Calculations on LaPtAg in Pnma with r2SCAN yield a shortest Pt–Ag bond length of 2.88 Å and a shortest La–Pt bond length of 3.02 Å.
With r2SCAN, we obtain for Pd6Au2In in C2/m a shortest Pd–Au bond length of 2.75 Å, a Pd–Pd nearest-neighbor distance of 2.75 Å and a shortest Pd–In bond length of 2.78 Å.
With r2SCAN, we obtain for YMg2Pt9 in R-3m a Pt–Pt nearest-neighbor distance of 2.60 Å, a shortest Mg–Pt bond length of 3.04 Å and a shortest Y–Pt bond length of 3.05 Å.
Calculations on Ta4WMn in P4/mmm with r2SCAN yield a shortest Ta–Mn bond length of 2.69 Å and a shortest Ta–W bond length of 2.76 Å.